crystal; space group; functional; absorption cross section per particle volume (C_abs/V) for a small sphere immersed in water, 400 to 700 nm [μm²/μm³]; absorption cross section per particle volume (C_abs/V) for a small sphere immersed in water, 700 to 1350 nm [μm²/μm³]
CrHfN; P4/nmm; r²SCAN; 14; 6.5
Nb3CP; Cmcm; r²SCAN; 14; 5.0